First-principles data

ordered Ba0.25Sr2.75AlO4F (space group P422) by HSE06 => theoretical band gap with spin-orbit coupling 5.97 eV
La3Ir3Si7 (space group Amm2) by r2SCAN => theoretical band gap with spin-orbit coupling 0.00 eV
Ca7Au3 (space group Pbca) by r2SCAN => theoretical band gap with spin-orbit coupling 0.00 eV
Mg5Au2In2 (space group Cmce) by r2SCAN => theoretical band gap with spin-orbit coupling 0.00 eV